Q: What does r2SCAN+rVV10 give for KMgNpCl6 [P-31c]?
A: The magnetization is 0.18 T.

Q: What does DFT-r2SCAN give for YCo2P2 [P4/nmm]?
A: The magnetization is 0.11 T and the spin polarisation P(EF) is -5 %.

Task: estimate the DFT-r2SCAN result for Ba2MgAl [Imm2].
Answer: magnetization 0.008 T and spin polarisation P(EF) 16 %

Task: estimate the r2SCAN+U result for YBiCr2O8 [F222].
Answer: magnetization 0.14 T

Task: estimate the DFT-r2SCAN result for PuZrF6 [Fm-3m].
Answer: magnetization 0.40 T and spin polarisation P(EF) 100 %

Task: estimate the DFT-r2SCAN result for Sr2MnNpS6 [P21/c].
Answer: magnetization 0.30 T and spin polarisation P(EF) 100 %

Q: What does r2SCAN+U give for Rb3NpF6 [P21/c]?
A: The magnetization is 0.21 T.

Task: estimate the DFT-r2SCAN result for Na3Bi2MnS6 [C2/m].
Answer: magnetization 0.17 T

Q: What does DFT-r2SCAN give for La2YGa [Cmcm]?
A: The magnetization is 0.053 T and the spin polarisation P(EF) is 24 %.

Q: What does DFT-r2SCAN give for Rh3Pt4Zn2 [C2/m]?
A: The magnetization is 0.052 T and the spin polarisation P(EF) is 12 %.

Task: estimate the r2SCAN+U result for Mn2PuO6 [Pnnm].
Answer: magnetization 1.05 T

Task: estimate the DFT-r2SCAN result for TiNbCu [P21/m].
Answer: magnetization 0.12 T and spin polarisation P(EF) 12 %

Q: What does DFT-r2SCAN give for Mn2NiGe [F-43m]?
A: The magnetization is 0.11 T and the spin polarisation P(EF) is -12 %.

Q: What does DFT-r2SCAN give for CaLa2Pd [Cmcm]?
A: The magnetization is 0.071 T and the spin polarisation P(EF) is -21 %.

Task: estimate the r2SCAN+U result for MgMnSbO6 [P-31c].
Answer: magnetization 0.24 T and spin polarisation P(EF) 100 %

Task: estimate the DFT-r2SCAN result for La2ZnIn2 [C2/m].
Answer: magnetization 0.034 T and spin polarisation P(EF) 33 %

Task: estimate the DFT-r2SCAN result for RhPd2Ag [P4/mmm].
Answer: magnetization 0.37 T and spin polarisation P(EF) -40 %

Q: What does DFT-r2SCAN give for La4CoAg [C2/c]?
A: The magnetization is 0.045 T and the spin polarisation P(EF) is 1 %.

Q: What does DFT-r2SCAN give for MgCo6GaC2 [Fm-3m]?
A: The magnetization is 0.62 T and the spin polarisation P(EF) is 11 %.

Task: estimate the r2SCAN+U result for Mg3Mn5O4(BO3)4 [P1].
Answer: magnetization 0.21 T

Q: What does DFT-r2SCAN give for monoclinic K2AgF4?
A: The magnetization is 0.096 T.

Task: estimate the DFT-r2SCAN result for EuIrGa2 [Cmcm].
Answer: magnetization 1.01 T and spin polarisation P(EF) 46 %

Q: What does DFT-r2SCAN give for LaY3Co2 [C2/m]?
A: The magnetization is 0.051 T and the spin polarisation P(EF) is 23 %.

Q: What does r2SCAN+U give for Ba2CuTi2F14 [C2/c]?
A: The magnetization is 0.042 T.